First-principles data

| Crystal | Space group | System | Theory | Work function φ [eV] |
|---|---|---|---|---|
| Sc3PtZn3Si2 | P-62m | (10-10) surface, 16.9 Å film | r²SCAN+SOC | 3.35 |
| Pt3Au2Cu4 | C2/m | (100) surface, 12.0 Å film | BEEF-vdW | 5.06 |